Formula  Space group  Method  ΔE<sub>f</sub> [eV/atom]
Ca<sub>3</sub>SnTe<sub>4</sub>  Pm-3m  r²SCAN  -1.5
CaNiCo2O6  C2/m  r²SCAN+rVV10  -1.7
LuGaO3  R-3  r²SCAN  -2.9
In<sub>2</sub>MoS<sub>2</sub>  P-6m2  vdW-DF-cx  -0.5